Computed values

| compound | system | functional | remark | absolute gallium-71 quadrupolar coupling C_Q averaged over all gallium atoms [MHz] | mean gallium-71 quadrupolar coupling magnitude C_Q for the 34 atoms with 4 oxygen nearest neighbours [MHz] | mean gallium-71 quadrupolar coupling magnitude C_Q for the 23 atoms with 5 oxygen nearest neighbours [MHz] | mean gallium-71 quadrupolar coupling magnitude C_Q for the 3 atoms with 6 oxygen nearest neighbours [MHz] |
|---|---|---|---|---|---|---|---|
| amorphous indium gallium oxide with an atomic In:Ga ratio of 1:5 | 60 Ga atoms, melt-quench model no. 8, without defects | LAK on r²SCAN geometries | such values missed their lab check; a learned potential made the glass | 16.6 | 18.1 | 14.7 | 15.1 |